According to optB88-vdW, Si substituting for As (site 3 of 3) in ScAs3S6 (space group P21/m) (1 in 12) (remark: doubtful: it includes the strain energy of another functional's geometry) has a substitution energy of -0.17 eV. According to r2SCAN+rVV10, the point defect Sc_Lu in LuO2 (space group C2/m, #12) (site fraction 1/8) has a substitution energy of 0.28 eV. According to DFT-PBEsol, Ge substituting for Al in ScPtGaAl (space group Cmc21) (1 in 8) has a substitution energy of 0.16 eV. According to r2SCAN+rVV10, Re substituting for Mn in MnPdCu4 (space group F-43m) (1 in 4) has a substitution energy of 2.00 eV.